DFT results

HISS run on oxygen vacancy (V_O) in the vicinity of the SiO2/Si(111) interface, 4.5 Å into the amorphous SiO2 from interface 1, at a site bonded to 2 Si (remark: one site in one model; shallow levels aren't counted) finished: stable charge state throughout the Si band gap = 0.00 e
HISS run on regular Hf atom (as a self-trapping site) near the interface of HfO2/SiO2 on Si(001), 0.7 Å into the amorphous SiO2 from interface 2, the first interface of SiO2 with HfO2, at a site bonded to 5 O (remark: one site in one model; shallow levels aren't counted) finished: stable charge state throughout the Si band gap = 0.00 e
r2SCAN run on interstitial O near the interfaces of the Si(001)/SiO2/Hf0.5Zr0.5O2 stack, 1.7 Å into the amorphous Hf0.5Zr0.5O2 from interface 2, the first interface of SiO2 with Hf0.5Zr0.5O2, bonded to 1 Si + 1 Zr at charge -2 (remark: one site in one model; shallow levels aren't counted; the defect moves or rebonds away from this site) finished: stable charge state throughout the Si band gap = -2 e